DFT results

ordered Ba2Si0.25Ge0.75O4 [Pm] by DFT-r2SCAN => average volume per atom 16.7 Å³ per atom